Computed values

Formula	Symmetry	Functional	Result
Al2Ga2P3As	Pm, no. 6	DFT-PBEsol	volume per atom 20.9 Å³/atom
bcc In	-	DFT-PBE	DOS within ~0.2 eV of E_F 0.484 states/eV per atom; mean magnitude of the group velocity on the Fermi surface 14.20 10⁵ m/s; elastic constant C11 33.29 GPa; elastic constant C12 33.88 GPa; elastic constant C44 9.30 GPa